* RhRu5Ta6 (space group C2/m): PET-OMAD-S (machine-learned potential) compression modulus 257 GPa
* Pt14CoMo (space group P4/mmm), V(Pt) (q = 0) (site 5 of 5), pure-element reservoirs, 32-atom supercell: r2SCAN formation energy E_f 1.21 eV
* PdAuSn (space group I4mm), Cu substituting for Au, 1 in 9: PET-OMat-S (machine-learned potential) substitutional energy 0.18 eV
* NbMoSe4 (space group Pmma): r²SCAN+D3(BJ) mass density 6.580 g/cm3, average nearest-neighbour interatomic distance 2.546 Å, lattice constant a 12.83 Å, lattice constant b 3.386 Å, unit-cell edge length c 5.865 Å, average distance from Nb to its 6 nearest neighbors 2.577 Å
* GaCdInF6 (space group P312), F(i) (q = 0), pure-element reservoirs, 27-atom supercell: HSE06 (remark: doubtful: it includes the strain energy of another functional's geometry) formation energy E_f -2.01 eV
* Zn2CaSi2 (space group I4/mmm), (100) face, 4.2 Å slab: HSE06 (remark: doubtful: it includes the strain energy of another functional's geometry) surface energy per unit area 0.93 J/m^2
* V3S5 (space group P1): r2SCAN (remark: doubtful) lattice constant a 5.574 Å, lattice constant b 7.124 Å, unit-cell edge length c 7.842 Å
* Ni6Ti7 (space group R-3m), (10-11) face, 8.2 Å slab: MEAM (force field) surface energy per unit area 2.67 J/m^2
* Hf6Sb2As (space group P-62m), (10-10) face, 19.4 Å slab: r²SCAN+SOC electron work function 4.01 eV
* MoW4Nb (space group P3m1), (11-20) face, 9.0 Å slab: HSE06 calculated E_gap 0.00 eV
* MoNbTi4Si2 (space group Pm): PET-MAD-S 1.6 (machine-learned potential) Hill-averaged shear modulus GH 75.54 GPa, VRH Young's modulus 192.8 GPa, maximum phonon frequency at Γ (simulation cell) 315.4 cm^-1, mixing enthalpy with respect to P-4m2 Nb5MoSi2 and P-4m2 Ti5MoSi2 -18.54 meV per atom, ν (Hill average) 0.276, polycrystalline P-wave velocity 6.417 km/s
* tetragonal TlS (space group I4/mcm), (101) face, 10.2 Å slab: r2SCAN ionization energy 5.09 eV
* Au2Pd9Mn (space group P4/mmm), Pt(Au), 1 out of 8: SCAN+rVV10 (remark: doubtful: it includes the strain energy of another functional's geometry) substitutional energy 0.26 eV
* ZrTi6Sb6 (space group P6/mmm), (10-11) surface, 12.9 Å film: HSE06 (remark: doubtful: it includes the strain energy of another functional's geometry) surface energy per unit area 1.25 J/m^2
* BaAg2Ge2 (space group I4/mmm), (100) surface, 9.1 Å film: HSE06 electron work function 3.56 eV
* SnGe13 (space group P1): PBEsol average DOS within approximately ±0.4 eV of the Fermi level 0.054 states/eV per atom
* Pt2YMgSi2 (space group P-3m1), (11-20) face, 10.5 Å slab: PBEsol electron work function 4.29 eV
* AgCu3Ba2O4 (space group C2/m): HSE03 (remark: doubtful: it includes the strain energy of another functional's geometry) mixing enthalpy with respect to I41/amd BaAg2O2 and I41/amd BaCu2O2 -2.827 meV per atom
* AgCsBr2, (100) slab, roughly 10 Å in thickness, outermost Ag sites occupied by Cu: PBEsol+D3(BJ) EA 2.61 eV
* InIr2Sc (space group P4/mmm): r2SCAN average DOS within approximately ±0.4 eV of the Fermi level 0.215 states/eV per atom
* CoY2LaSr (space group P4/mmm): SOGGA average DOS within approximately ±0.4 eV of the Fermi level 1.225 states/eV per atom
* Ru2Zr3Si4 (space group C2/m), V(Si) (q = 0) (9-fold site), pure-element reservoirs, 27-atom supercell: r2SCAN formation energy E_f 3.33 eV
* D019 Co3Mo (space group P63/mmc), Bi(Co), 1 out of 18: r2SCAN (remark: doubtful) substitutional energy 2.96 eV
* Mg2Rh5GaB2 (space group P4/mbm): LDA average DOS within approximately ±0.4 eV of the Fermi level 0.291 states/eV per atom